Q: What does LAK on r2SCAN geometries give for an O atom (bonded to 1 In, 1 Ga and 1 Zn; 3.66 Å from the defect) at an O vacancy (charge 0; the missing O was bonded to 2 In, 1 Ga and 1 Zn; nearest metals Ga at 1.5 Å, Zn at 1.8 Å, In at 2.0 Å, In at 2.5 Å and Zn at 3.3 Å) in a-InGaZnO<sub>4</sub> (cooling rate 3 K/ps) (remark: such values missed their lab check; a learned potential made the glass; the sign means little, as η is near 1)?
A: The nuclear quadrupole coupling constant C_Q of ¹⁷O is 2.96 MHz.